Calculated properties

Compound, Symmetry, System, Functional, Remark, Result
MnFe3Ni2, "P4mm, No. 99", "(110) face, 8.0 Å thick", r2SCAN, doubtful: this method may have relaxed the cell to another structure than the given one, γ_surf 2.07 J/m^2
Ca2GaAl, "Cmcm, No. 63", -, HSE06, -, DOS near E_F (about ±0.4 eV) 0.459 states/eV per atom
Sr2MoAlO6, Fm-3m, "neutral Al-on-Mo antisite, 40-atom cell, from the pure elements", mBEEF, doubtful: it includes the strain energy of another functional's geometry, E_f -3.22 eV
Pb4SSe2Te, "R3m, No. 160", -, r2SCAN, -, volume 30.0 Å^3/atom
HfAg, "P4/nmm, No. 129", "(001) face, 13.1 Å thick", PBEsol, -, E_vac − E_F 4.28 eV
Sr2Cu4GeP3, "P-4m2, No. 115", "neutral Cu monovacancy (V_Cu) (site 2 of 3), 40-atom cell, μ_i = μ_i(pure element)", r2SCAN+SOC, doubtful: it includes the strain energy of another functional's geometry, E_f 0.80 eV
Rh4Ni, "I4/mmm, No. 139", "(101) face, 7.9 Å thick", PBEsol, -, E_vac − E_F 4.65 eV
Zr6ON, P312, -, PBEsol, -, volume 17.6 Å^3/atom
Ti2RuAl3, P63/mmc, "(10-10) surface, 8.8 Å film", HISS+SOC, -, calculated band-gap energy 0.00 eV
HfWSi, "Pnma, No. 62", -, HSE06, -, DOS near E_F (about ±0.4 eV) 0.306 states/eV per atom
Ca3PdIn3Ge2, "P-62m, No. 189", -, PBEsol, -, DOS near E_F (about ±0.2 eV) 0.257 states/eV per atom; Voigt–Reuss–Hill shear modulus 40.36 GPa; Hill-averaged Young's modulus 99.59 GPa; c11 108.7 GPa; c12 35.09 GPa; c13 43.21 GPa
Li2HfCl6, -, 2D sheet, LDA, -, ionisation energy 8.31 eV
BiCoO3, "Pnma, No. 62", "(100) face, 10.9 Å thick", r2SCAN, -, ionisation energy 5.10 eV
Sb2H8IBr, "P4mm, No. 99", -, r2SCAN+D3(BJ), -, volume 16.2 Å^3/atom
Ti4C2AsSe, "P-6m2, No. 187", "neutral C monovacancy (V_C), supercell size: 32 atoms", LDA, -, DOS near E_F (about ±0.4 eV) 0.510 states/eV per atom
BeZnS2, -, "(11-20) slab, approximately 7 Å thick, {110} in cubic notation", r2SCAN+rVV10, -, ionisation energy 6.58 eV